Computed values

When Al$_3$Ga$_2$N$_5$(110) surface (I4/mmm, #139) (8.2 Å thick film) is calculated with HSE, the mean distance to the nearest neighbour is 2.019 Å, the distance between the film's outermost nuclei is 6.337 Å and the shortest distance between two atoms is 1.976 Å.
When GaTi$_3$(111) surface (Pm-3m, #221) (11.5 Å thick film) is calculated with r²SCAN, the mean distance to the nearest neighbour is 2.787 Å, the distance between the film's outermost nuclei is 9.340 Å and the shortest distance between two atoms is 2.756 Å.
We ran r²SCAN on the (11-20) surface of α-Fe2O3 (R-3c) (4.7 Å film) and found that its mean distance to the nearest neighbour is 1.853 Å, its distance between the film's outermost nuclei is 4.316 Å and its shortest distance between two atoms is 1.781 Å.
When CoCuPdSn(11-20) surface (P3m1, #156) (3.9 Å thick film) is calculated with r²SCAN, the mean distance to the nearest neighbour is 2.490 Å, the distance between the film's outermost nuclei is 2.682 Å and the shortest distance between two atoms is 2.427 Å.
We ran GGA-PBEsol on a film with its surfaces parallel to the (001) planes of CrW (film thickness ~13 Å, {110}-oriented with respect to the parent cubic axes, V in place of the outermost Cr) and found that its mean distance to the nearest neighbour is 2.578 Å, its height between the outermost atoms is 10.60 Å and its distance from a replaced site to the nearest atom of the rest of the film is 2.569 Å.
When CrIrMnSi(110) surface (F-43m, #216) (8.2 Å thick film) is calculated with GGA-PBEsol (remark: doubtful), the mean distance to the nearest neighbour is 2.472 Å, the distance between the film's outermost nuclei is 6.487 Å and the shortest distance between two atoms is 2.441 Å.
When a film with its surfaces parallel to the (100) planes of Au$_3$BaGe (thickness: approx. 12 Å, indexing: ordered cell, substitution: Zn for outermost Au) is calculated with GGA-PBEsol, the mean distance to the nearest neighbour is 2.703 Å, the height between the outermost atoms is 9.750 Å and the distance from a replaced site to the nearest atom of the rest of the film is 2.513 Å.
We ran HSE on MoO$_3$Y(001) surface (Pnma, #62) (10.4 Å thick film) (remark: not the ground state) and found that its mean distance to the nearest neighbour is 2.096 Å, its distance between the film's outermost nuclei is 9.658 Å and its shortest distance between two atoms is 1.984 Å.